Simulation summary

We ran DFT (r2SCAN) on germanium incorporated on the nitrogen sublattice in 2H-AlN (substituted fraction x = 1/24) and found that its cell parameter a is 3.139 Å, its cell parameter along the c axis is 5.061 Å, its mean dopant-site bond length (CN = 4) is 2.269 Å and its change in average atomic volume is 3.806 %.

When indium incorporated on the niobium sublattice in NbS in P3m1 (substituted fraction x = 1/18) is calculated with DFT (r2SCAN), the cell parameter a is 3.311 Å, the cell parameter along the c axis is 3.356 Å, the mean dopant-site bond length (CN = 6) is 2.637 Å and the change in average atomic volume is 1.959 %.

We ran DFT (r2SCAN) on Ca2RhNi3Sb4 in C222 (remark: doubtful: the k-mesh, or the interpolation on it, may be too coarse) and found that its cell parameter a is 6.270 Å and its b-axis length is 6.334 Å.

We ran DFT (PBEsol) on niobium incorporated on the chromium sublattice in VMo2CrO6 in R3 (substituted fraction x = 1/4) and found that its cell parameter a is 4.646 Å, its cell parameter along the c axis is 15.75 Å, its mean dopant-site bond length (CN = 6) is 2.084 Å and its change in average atomic volume is 1.978 %.